DFT results

Compound; Case; Theory; Remark; Result
NH2 adsorbed on aminated monoclinic HfO2(001), with 3.8 bridging NH2 and 3.8 bridging OH per nm²; coverage 0.95 per nm², intact; RPBE-D3//r2SCAN+rVV10; "not checked against measurements; the surface is metastable, as it has a lower form"; binding energy to the surface (negative if bound) -0.97 eV
OH-terminated amorphous WO₃ (4.1 groups/nm², a model for natively oxidized W) compared to OH-terminated amorphous HfO₂ (6.7 groups/nm²); initial uptake of MoO2Cl2 with no inhibitor, precursor at 10 Pa; transition-state theory on r2SCAN+rVV10 (no better than guessing on published processes); "this method missed its lab check on sticking probabilities; first steps on ideal surfaces, not a film's selectivity; one patch of a glass that a learned potential made; the limits are for a further step that takes 1 s or no time; this approach missed its lab check on selectivity; uptake on oxidised W may be too low"; "log₁₀ of uptake rate on oxidized W over HfO₂ (lower limit, 250 °C) -2.3; log₁₀ of uptake rate on oxidized W over HfO₂ (lower limit, 400 °C) -2.8; log₁₀ of uptake rate on oxidized W over HfO₂ (lower limit, 550 °C) -3.1; upper limit of log10 of the uptake rate on oxidized W over that on HfO₂ at 250 °C -0.5; upper limit of log10 of the uptake rate on oxidized W over that on HfO₂ at 400 °C -1.4; upper limit of log10 of the uptake rate on oxidized W over that on HfO₂ at 550 °C -1.9"
gas-phase reaction SnF → Sn + F; -; a collision-limit estimate on CCSD(T)//PBE0-D3(BJ); "not checked against measurements; spin-orbit coupling is treated only roughly"; "upper limit of log10 k∞ (k∞ in s⁻¹) at 200 °C -36.0; upper limit of log10 k∞ (k∞ in s⁻¹) at 300 °C -27.2; upper limit of log10 k∞ (k∞ in s⁻¹) at 400 °C -21.0"
the aqueous cleavage of the Si-O bond of Si(NH2)2(OH)-OSiH3 (a cluster model of silicon oxynitride) by OH⁻; 3 further explicit waters, etchant at 1 mol/L, associative path; DLPNO-CCSD(T)/CBS//B3LYP-D4 plus ωB97M-V/SMD solvation; this method missed its lab check; "Gibbs energy of activation at 25 °C taken as the largest increase from the reactants or any preceding minimum 63.2 kJ/mol; base-10 logarithm of the per-bond Eyring rate in s⁻¹ at 25 °C and an etchant concentration of 1 mol L⁻¹ 1.7"
gaseous ScCp3; 10 Pa in 100 Pa of N2; unimolecular rate theory on ωB97M(2)//PBE0-D3(BJ); the same calculation in ωB97M-V missed its lab check on main-group rates; "log10 of the upper limit to the total single-step unimolecular decomposition rate in s⁻¹ at 100 °C -22.4; log10 of the upper limit to the total single-step unimolecular decomposition rate in s⁻¹ at 200 °C -13.1; log10 of the upper limit to the total single-step unimolecular decomposition rate in s⁻¹ at 300 °C -7.1; log10 of the upper limit to the total single-step unimolecular decomposition rate in s⁻¹ at 400 °C -2.9; lower bound on the temperature at which the total one-step unimolecular decomposition rate reaches 0.01 s⁻¹ 425 °C"
bare Rh(111); "B atom (in B2H5; bonded to 3 H and B, and to 2 Rh of the surface; one of 2 alike) of reacted B2H6 (split into B2H5 (on Rh) and H (on Rh)), coverage 1.01 per nm²"; RPBE ΔSCF on r2SCAN+rVV10 geometries; "not checked against measurements; other products may be lower"; B 1s core-level shift (CLS) referenced to B with 4 H and one B as neighbors in the free B₂H₆ molecule, with the surface's pre-adsorption work function added -2.82 eV
SiCl₂CH₃/NbSi₂(10-12) (Si-terminated); -; RPBE//rev-vdW-DF2; the same calculation in rev-vdW-DF2 missed its lab check; energy of formation from CH₄(g), SiH₄(g), HCl(g) and H₂(g) -1.11 eV
isolated Mo adatom at an Sb-alloyed close-packed step edge on Mo(110) (Sb in alternate edge sites); -; transition-state theory on RPBE with r2SCAN+rVV10's prefactor; "the same calculation in r2SCAN+rVV10 missed its lab check on barriers; the adatom is metastable, as it's lower once it enters or rearranges the surface; the added element's arrangement is assumed"; "hopping rate per path for step descent at 25 °C 2e-35 s⁻¹; hopping rate per path for step descent at 100 °C 6.2e-26 s⁻¹; hopping rate per path for step descent at 250 °C 4.2e-15 s⁻¹; hopping rate per path for step descent at 400 °C 4.3e-09 s⁻¹"
SiF₄ adsorbed on Ni-terminated δ-Ni₂Si(100) (axes b < a < c); -; RPBE//rev-vdW-DF2; the same calculation in rev-vdW-DF2 missed its lab check; "ΔE_ads (negative for stable adsorption) 0.12 eV; formation energy relative to HF(g), SiH₄(g) and H₂(g) -4.51 eV"
free-standing monolayer 1T-PtSe2; -; dielectric-dependent range-separated hybrid r2SCAN; -; theoretical VBM–CBM gap 2.47 eV
sinoite (Si₂N₂O); v(O)–N(O) pair, charge +2, spin 1/2, about Cs symmetry, nucleus: O with 2 Si at 1.61 to 1.63 Å, 5.18 Å from the atom with the most spin, mean of 2 alike; DD-PBE0 on HSE06 geometries; -; "isotropic hyperfine interaction with the oxygen-17 nucleus -2.11 MHz; electron–nuclear dipolar coupling constant T for ¹⁷O (A∥ = A_iso + 2T) -0.36 MHz; ¹⁷O quadrupolar coupling constant CQ -5.29 MHz; spin-up minus spin-down electron count in the atom's Voronoi cell 0.002 electrons"
4H-SiC(0001), with one H on each top Si atom, after replacing 6.1 H per nm² by F; 0.98 nm² cell; r2SCAN+rVV10; "on the hexagonally stacked one of this polytype's two terraces; this method missed its lab check on level shifts"; "Ev of the slab's upper half relative to E_vac -7.51 eV; LUMO level of the upper half of the slab relative to vacuum -4.48 eV"